| crystal | symmetry | case | method | remark | result |
|---|---|---|---|---|---|
| Ru(0001), with a full layer of H in fcc hollows | - | surface Ru atom (bonded to H and 12 Ru; 2.1 Å below the adsorbate-free surface's top heavy atom; one of 3 alike) beside adsorbed atomic Cl, coverage 0.99 per nm² | r²SCAN+rVV10 | - | d(Ru–H) 1.97 Å; d$_{min}$(Ru–Ru) 2.59 Å; largest bond length d(Ru–Ru) 2.75 Å |
| wet-etch step in which aqueous OH⁻ breaks the W-O bond of the WO$_{3}$ cluster model WO$_{2}$(OH)-OWO$_{2}$OH | - | 1 M etchant, +4 explicit H2O, hydrolytic cleavage | r²SCAN-D4/SMD//B3LYP-D4 | this method missed its lab check; includes the metal's uptake of water; the metal may hold too few waters; forms with a further bridge, which can be much lower, were left out | relative Gibbs energy of the pre-reactive complex (25 °C, separated reactants as zero) -131.1 kJ/mol; ΔG$_{TS}$ relative to the free reactants for W–O bond scission at 25 °C -90.5 kJ/mol; ΔG of the product complex vs. separated reactants (25 °C) -102.3 kJ/mol |
| bare Pt(111) | - | ordered monolayer of the thiol C6H6S (R-SH → RS* + ½ H2, R = phenyl) | optB88-vdW on rev-vdW-DF2 geometries | not checked against measurements; a small difference, which magnifies errors | reaction energy per additional molecule as coverage goes from 3.75 to 4.28 nm⁻² (negative if favourable) -0.6 eV; reaction energy per additional molecule as coverage goes from 4.28 to 5.00 nm⁻² (negative if favourable) -0.9 eV |
| gas-phase dissociative electron attachment e⁻ + Ir(cod) → Ir⁻ + cod | - | cod: 1,5-cyclooctadiene | r²SCAN-D4//ωB97X-D3(BJ) | not checked against measurements | thermochemical onset at 0 K 1.95 eV |
| second transition state in the aqueous cleavage of the Si-N bond of Si(NH2)2F-N(SiH3)2 (a cluster model of silicon nitride) by water | - | 3 further explicit waters, in pure water, associative path; at this point: 3 H transfers | B3LYP-D4/C-PCM | - | distance between the central Si and the leaving N 1.772 Å; modulus of the imaginary frequency ω$_{i}$ 419 cm⁻¹ |
| peracetic acid oxidation of the Ge–Ge bond of the Ge model cluster Ge(GeH$_{3}$)$_{2}$F–GeH$_{3}$ in water | - | one-step oxidation pathway at c$_{etchant}$ = 1 M, model with 3 additional explicit H₂O | LC-ωPBE-D3(BJ)/SMD//B3LYP-D4 | this method missed its lab check; ωB97M-V's barriers for Ge and SiGe are far above those from measured etch rates | Gibbs energy of activation at 25 °C taken as the largest increase from the reactants or any preceding minimum 148.4 kJ/mol; log10 of the reaction rate per bond in 1/s from the Eyring equation at 25 °C with 1 M etchant -13.2 |
| gas-phase dissociative electron attachment e⁻ + TiCl3(OSiMe3) → TiCl3 + OSiMe3⁻ | - | - | ωB97M-V//ωB97X-D3(BJ) | not checked against measurements | thermochemical onset at 0 K 1.72 eV |
| Ga$_{2}$O$_{3}$ in the amorphous phase | - | O atom (bonded to 3 Ga; 2.64 Å from the defect) at an O vacancy (charge 0; the missing O was bonded to 3 Ga; nearest metals Ga at 1.3 Å, Ga at 1.7 Å, Ga at 3.0 Å, Ga at 3.2 Å and Ga at 3.3 Å) | LAK on r²SCAN geometries | such values missed their lab check; a learned potential made the glass; includes a lasting rearrangement of the glass | ¹⁷O quadrupole coupling C_Q (eQV_zz/h) 4.62 MHz |
| one Zn atom on free-standing single-layer 1H-MoS$_{2}$ with a lone substitutional Re on one Mo position | - | where the atom settles on the sheet | r²SCAN+rVV10 | the spin state depends on the k-mesh | Hirshfeld spin population of Zn, N↑ − N↓ 0.00 μ_B; total magnetisation 1 μ_B |
| sapphire (Al$_{2}$O$_{3}$) | - | silicon-vacancy pair (SiAl–VAl), charge +1, spin 3/2, about C3 symmetry, nucleus: Al with 6 O at 1.84 to 1.99 Å, 1.87 Å from the atom with the most spin, mean of 3 alike | PBEsol on HSE06 geometries | the ground state is unsure | ²⁷Al quadrupolar coupling constant -1.66 MHz; local spin population from Voronoi analysis -0.003 electrons |
| reaction [Pb(H$_{2}$O)$_{6}$]²⁺ + H$_{3}$SiO$_{4}$⁻ ⇌ [Pb(H$_{3}$SiO$_{4}$)(H$_{2}$O)$_{3}$]⁺ + 3 H$_{2}$O in aqueous solution | - | ligand, in any protonation state: silicate | PBE0-D3(BJ)/SMD//B3LYP-D4 with no outer waters | the same calculation in ωB97M-V/SMD missed its lab check; the method's mean absolute error on like measurements is 8.8 log units | log K for binding at 25 °C 13.4 |
| 4H-SiC | - | lithium replacing carbon (LiC), 4H polytype, Li displaced from the quasi-cubic C site into a vacancy-interstitial-like configuration, q = +3, defect density 1e20 cm^-3, without phonon-carrier scattering | PBEsol (partly with r²SCAN force constants) + T-matrix and Boltzmann transport | the same calculation in r2SCAN missed its lab check on dopants that give free carriers; the defect's scattering is probably a little low; from a small supercell, whose images affect the defect strongly | κ$_{L}$ (⊥ c, 300 K) 159 W/(m·K); κ$_{ph}$(300 K) along c 147 W/(m·K) |
| bimolecular gas-phase abstraction step H + RhCl3 → RhCl2 + HCl | - | - | transition-state theory with Eckart tunneling on PBE0-D3(BJ)//ωB97X-D3(BJ) | not checked against measurements; in ωB97M-V at 300 °C it's limited by collisions, so only an upper bound; a ground state's spin is unsure; needs a change of spin, so may be far slower; overstated, as the saddle lies below the reactants | log10 of the high-pressure-limit rate constant (cm³ molecule⁻¹ s⁻¹) at 100 °C for the doublet pathway -8.7; log10 of the high-pressure-limit rate constant (cm³ molecule⁻¹ s⁻¹) at 200 °C for the doublet pathway -8.6; log10 of the high-pressure-limit rate constant (cm³ molecule⁻¹ s⁻¹) at 300 °C for the doublet pathway -8.6; log10 of the high-pressure-limit rate constant (cm³ molecule⁻¹ s⁻¹) at 400 °C for the doublet pathway -8.5 |
| cubic ScAl | Pm-3m | - | RPBE + defect scattering theory | not checked against measurements | off-stoichiometry residual resistivity coefficient per at.% Al excess, for Al-rich material with V_Sc vacancies at low defect concentration 24.2 μΩ·cm |
| a-In–Ga–Zn–O with cation ratio In:Ga:Zn = 1:1:4 | - | O atom (bonded to 2 Ga and 2 Zn; 2.70 Å from the defect) at an O vacancy holding two H (charge +2; as one H on metal and a hydroxyl; the missing O was bonded to 2 Ga and 1 Zn; nearest metals Ga at 1.8 Å, Zn at 1.9 Å, Ga at 2.0 Å, Ga at 3.2 Å and Ga at 3.4 Å) | LAK on r²SCAN geometries | such values missed their lab check; a learned potential made the glass | ¹⁷O quadrupole coupling C_Q (eQV_zz/h) 3.90 MHz |
| monoclinic HfO$_{2}$ | P2$_{1}$/c | Pd$_{\mathrm{i}}$ diffusion, path: the lowest for long-range travel within one plane, charge +2 | PBEsol | not checked against measurements | E$_{mig}$ 3.66 eV; activation volume for migration (positive when the barrier increases with pressure) 13.8 Å3; strain derivative of the migration barrier for biaxial strain in the (001) plane (tensile positive) 135 meV/%; strain derivative of the migration barrier for uniaxial stress along [100] (tensile strain positive) -34 meV/% |